gaseous WCl5(NH2), name: amidopentachlorotungsten; binary-encounter-Bethe (BEB) theory on G0W0 levels//ωB97X-D3(BJ) (remark: not checked against measurements); total electron-impact ionization cross section at 12 eV: 0.603 Å²; total electron-impact ionization cross section at 15 eV: 3.87 Å²; total electron-impact ionization cross section at 20 eV: 10.1 Å²; total electron-impact ionization cross section at 30 eV: 18.1 Å²; total electron-impact ionization cross section at 50 eV: 24.2 Å²; total electron-impact ionization cross section at 70 eV: 25.1 Å²
a-InGaZnO (In:Ga:Zn = 10:1:1), In atom (neighbours O at 1.98, 1.99, 2.08 and 2.10 Å; nearest metal In at 3.20 Å; 5.45 Å from the defect) at an O vacancy holding one H (charge 0; as H on metal; the missing O was bonded to 2 In and 1 Ga; nearest metals Ga at 2.1 Å, In at 2.4 Å, In at 2.8 Å, In at 3.2 Å and In at 3.5 Å); LAK on r2SCAN geometries (remark: not checked against measurements; a learned potential made the glass; it may ionize in a larger cell; the isotropic part lacks core polarization; this form is never the stable one in HSE06); isotropic ¹¹⁵In hyperfine coupling: 69.0 MHz; principal ¹¹⁵In hyperfine value (smallest in size): 66.0 MHz; principal ¹¹⁵In hyperfine value (middle in size): 68.0 MHz; principal ¹¹⁵In hyperfine value (largest in size): 74.0 MHz
gaseous [MgBr2]2, name: magnesium dibromide dimer; binary-encounter-Bethe (BEB) theory on G0W0 levels//ωB97X-D3(BJ) (remark: this method missed its lab check); peak total electron-impact ionization cross section: 21.3 Å²
HfZrO4 (space group Pc), La on Zr's site next to Si on Hf's site, polar orthorhombic phase, Hf and Zr in alternate (001) planes, charge 0, spin 1/2, about C1 symmetry, nucleus: O with 1 Si at 1.70 Å, 2 Zr at 2.27 to 2.41 Å and 1 Hf at 2.71 Å, 2.59 Å from the atom with the most spin; r2SCAN on HSE06 geometries (remark: a lower, rearranged state exists); quadrupole coupling eQVzz/h of ¹⁷O: -3.91 MHz; net spin on the atom (in its Voronoi cell): 0.023 electrons
InGaZnO4 (amorphous, surface OH: 6.9 nm⁻²), band of the bend of OH bonded to In and Zr (the 3rd highest in wavenumber of 3 such; one mode per cell) at the reacting site after the step O-ZrCl3* + H2O → O-ZrCl2(OH)* + HCl (earlier: ZrCl4 binds at O-H and loses Cl as HCl), in-plane cell area of 1.2 nm²; DFT-PBEsol (remark: not checked against measurements; one small patch, and a learned potential made the glass; other bonds also changed, which the equation doesn't show; the product may have lower forms; rough, from few k-points); infrared intensity (per cell, summed over both in-plane directions): 120 km/mol
cubic BAs (space group F-43m, #216), bismuth on the boron site (BiB), charge 0, atom: As with 3 B at 2.02 to 2.04 Å and 1 Bi at 2.59 Å, 2.6 Å from the defect; PBEsol ΔSCF on r2SCAN geometries (remark: such values missed their lab check; one k-point can split like atoms by about 0.3 eV); core-level As 3d binding-energy shift (relative to the perfect crystal): -0.50 eV
β-ZrF4(100) surface, ligand transfer F* + TiCl4 → Cl* + TiFCl3, which hands Cl to a top Zr atom (originally bonded to 6 F; already with 1 Cl in place of as many F), surface area of 1.54 nm² per cell; transition-state theory on rev-vdW-DF2//r2SCAN+rVV10 (remark: r2SCAN+rVV10 missed its lab check on barriers; a higher saddle may lie on the way; a lower path may exist); log10 of the rate of crossing the barrier in s⁻¹ (from the gas at 1 Torr, per free site, 150 °C): -5.9; log10 of the rate of crossing the barrier in s⁻¹ (from the gas at 1 Torr, per free site, 250 °C): -4.6; log10 of the rate of crossing the barrier in s⁻¹ (from the gas at 1 Torr, per free site, 350 °C): -3.8; log10 of the rate constant of crossing the barrier in s⁻¹ (from the adsorbed state, 150 °C): 1.6; log10 of the rate constant of crossing the barrier in s⁻¹ (from the adsorbed state, 250 °C): 3.7; log10 of the rate constant of crossing the barrier in s⁻¹ (from the adsorbed state, 350 °C): 5.1
gaseous GeF2Br2, name: dibromodifluorogermane; binary-encounter-Bethe (BEB) theory on G0W0 levels//ωB97X-D3(BJ) (remark: not checked against measurements); electron-impact ionization rate coefficient (Maxwellian electrons, kT = 2 eV): 1.8e-16 m³/s; electron-impact ionization rate coefficient (Maxwellian electrons, kT = 3 eV): 1.8e-15 m³/s; electron-impact ionization rate coefficient (Maxwellian electrons, kT = 5 eV): 1.4e-14 m³/s; electron-impact ionization rate coefficient (Maxwellian electrons, kT = 10 eV): 8e-14 m³/s
4H-SiC (space group P63mc, #186), titanium–nitrogen defect pair (Ti_Si–N_i), 4H polytype, charge +2, spin 1/2, on the quasi-cubic site of Si, about Cs symmetry, nucleus: C with 4 Si at 1.83 to 1.89 Å, 2.69 Å from the atom with the most spin, mean of 2 alike; DFT-HSE06; isotropic ¹³C hyperfine coupling a: 10.7 MHz; axial ¹³C hyperfine coupling b (A∥ = a + 2b): 2.37 MHz; net spin on the atom (in its Voronoi cell): 0.018 electrons; net s spin on the atom (in its PAW sphere): 0.002 electrons; net p spin on the atom (in its PAW sphere): 0.011 electrons
amorphous In-Ga oxide (In:Ga = 1:5), O atom (bonded to 3 Ga; 2.74 Å from the defect) at interstitial H (charge -1; as a hydroxyl; nearest metals Ga at 2.5 Å, In at 2.7 Å, Ga at 2.7 Å, Ga at 2.9 Å and Ga at 2.9 Å); LAK on r2SCAN geometries (remark: such values missed their lab check; a learned potential made the glass; metals trap two of the electrons, and in HSE06 such forms are almost never as stable as charge +1); quadrupole coupling C_Q of ¹⁷O: 5.18 MHz
Al(acac)(CH3)2(ads) on Rh(100), acac: acetylacetonate; detailed balance with unit sticking on r2SCAN+rVV10//rev-vdW-DF2 (remark: the same calculation in rev-vdW-DF2 missed its lab check on binding energies); log10 of the desorption rate constant in s⁻¹ (200 °C): -11.4; log10 of the desorption rate constant in s⁻¹ (300 °C): -5.9; log10 of the desorption rate constant in s⁻¹ (400 °C): -2.0
CH3CHC* dissociating to CH2CHC* + H* on Al/Cu-terminated θ-CuAl2(101); r2SCAN+rVV10//rev-vdW-DF2 (remark: not checked against measurements); reaction energy (each species adsorbed separately): 0.06 eV
MgAl2O4 spinel, interstitial tungsten (W_i), using elemental reference phases for the atomic chemical potentials; DFT-HSE06 (remark: a lower state may be missing; the guest may have taken a host atom's site; an unsure finite-size correction; a hybrid suits this metal reservoir poorly; not checked against measurements); formation energy with Fermi level at valence band top (charge +6): -8.37 eV
fluorinated monoclinic ZrO2(-111), with 18.0 F per nm², ligand transfer F* + AlH(CH3)2 → H* + AlF(CH3)2, which hands H to a top Zr atom (originally bonded to 5 F and 3 O), 1.33 nm² cell; HSE06-D3(BJ)//r2SCAN+rVV10 (remark: r2SCAN+rVV10 missed its lab check on barriers; a higher saddle may lie on the way; a lower path may exist; the product has a lower form; the saddle may be that of another motion; the starting site has a lower form; the surface is metastable, as it has a lower form); overall barrier (largest rise from any state to a later one, desorption included): 2.35 eV
S-substituted 2H-MoSe2 (P63/mmc, 2.08% of Se replaced, N_S = 6.7×10²⁰ cm⁻³), bulk layered material, ordered neutral dopants, lattice constants fixed at pristine r2SCAN+rVV10 values, SOC neglected; HSE06 on r2SCAN+rVV10 geometries (remark: not checked against measurements); energy of the conduction valley at 0.25 of the way from K to H relative to the band edge (undoped host): 0.170 eV; change on doping in the energy of the conduction valley at 0.25 of the way from K to H relative to the band edge: -0.018 eV; depth of the valence valley at K below the valence band edge (undoped host): 0.272 eV; change on doping in the depth of the valence valley at K below the valence band edge: 0.012 eV
Ga-Zn-O in the amorphous phase (Ga:Zn at. ratio 1:2), Ga atom (bonded to 4 O at 1.81 to 1.89 Å) (the higher in coupling of 2 such), quenched structure 4, no defects; HSE06 on r2SCAN geometries (remark: such values missed their lab check; a learned potential made the glass); quadrupole coupling C_Q of ⁷¹Ga: 15.6 MHz
diffusion of the pair of substitutional Ge and a vacancy on Al sites along the coincidence interface of Al3Sc(111) with O-terminated α-quartz SiO2(0001), matched at 3:4 surface cells, rotated by 30°, SiO2 strained by 1.7% and 1.7%; DFT-r2SCAN (remark: this method missed its lab check; an idealized interface; a lower structure may exist); migration barrier (along [10-1]): 2.51 eV; migration barrier (along [-12-1]): 2.51 eV; migration barrier in the easiest direction minus the bulk's: 1.29 eV; migration barrier in the easiest direction minus the bulk's, plus the segregation energy: -0.91 eV
N2O on Ru(0001) with 9.8 preadsorbed CO per nm², in-plane cell area 1.02 nm²; rev-vdW-DF2 (remark: this method missed its lab check on clean surfaces); adsorption energy (negative if bound): -0.82 eV
SiO2 (amorphous, surface OH: 4.1 nm⁻²), band of the antisymmetric deformation of CH3 bonded to N (3 modes per cell) at the reacting site before the step O-H* + (O)2Hf(C5H5)(NMe2)* → (O)3Hf(C5H5)* + HNMe2 (earlier: HfCp(NMe2)3 binds at O-H and loses NMe2 as HNMe2, then the grafted group loses NMe2 as HNMe2 to another O-H), in-plane cell area of 1.5 nm²; r2SCAN+rVV10 (remark: not checked against measurements; one small patch, and a learned potential made the glass); infrared intensity (per cell, field normal to the surface): 13 km/mol
short-circuited capacitor of orthorhombic Pca2_1 Hf0.5Zr0.5O2(001) with ZrN(001) electrodes, 8 cation planes thick, ordered alloy, rock-salt ZrN strained to fit the film, abrupt single-domain model, polarization counted from cubic fluorite, polarized from bottom to top, with one O moved from the film's outermost layer into the electrode at the top interface, one per 53 Å², neutral cell, planes counted from the interface that the polarization points away from; r2SCAN+rVV10 (remark: not checked against measurements); mean cation Bader charge in cation plane 1: 2.61 e; mean cation Bader charge in cation plane 2: 2.66 e; mean cation Bader charge in cation plane 3: 2.67 e; mean cation Bader charge in cation plane 4: 2.67 e; mean cation Bader charge in cation plane 5: 2.67 e; mean cation Bader charge in cation plane 6: 2.67 e
hexagonal La2O3(0001), initially bare, with 3.3 O per nm² each replaced by 2 Br, surface area of 1.20 nm² per cell; r2SCAN+rVV10 (remark: a rebuilt layer, which a real surface needn't reach); mean Bader charge (added Br bonded to 3 La): -0.70 e; mean Br-La bond length (added Br bonded to 3 La): 3.074 Å
substitutional Zr on the Ru site at the Σ3 (111)[1-10] symmetric tilt grain boundary of CsCl-type RuAl, solute coverage of one atom per 0.62 nm²; RPBE (remark: not checked against measurements; the fracture surfaces are metastable); Rice-Wang change in the work of separation per solute atom (negative if embrittling) (solute at its most stable site on either fracture surface): -1.47 eV
amorphous In-Ga-Zn oxide (In:Ga:Zn = 2:1:3), O atom (of a hydroxyl; neighbours Ga at 1.94 Å (which has 4 O), Zn at 2.03 Å (4 O), Zn at 2.28 Å (5 O); H at 0.986 Å; 0.99 Å from the defect) at interstitial H (charge -1; as a hydroxyl; nearest metals Zn at 2.4 Å, Ga at 2.4 Å, Zn at 2.4 Å, Zn at 2.7 Å and Ga at 3.1 Å); HSE06 on r2SCAN geometries (remark: such values missed their lab check; a learned potential made the glass; it may ionize in a larger cell; metals trap two of the electrons, and in HSE06 such forms are almost never as stable as charge +1); quadrupole coupling C_Q of ¹⁷O: -5.25 MHz; field-gradient asymmetry η: 0.49
iridium oxide IrO2 (space group P42/mnm, #136), interstitial chlorine (Cl_i), energetically most favorable site, Cl supplied by HCl precursor, H2 given off; PBEsol on rescaled r2SCAN geometries (remark: not checked against measurements); solution energy (without zero-point energy): 6.96 eV; solution energy (with zero-point energy from r2SCAN): 6.98 eV